First-principles data

HISS+SOC run on ZrO2 (C2/m, No. 12), (010) facet, 16.3 Å thick finished: calculated band gap = 6.21 eV [experiment: ZrO2 (phase not stated): band gap 5.8 eV (gate oxide)]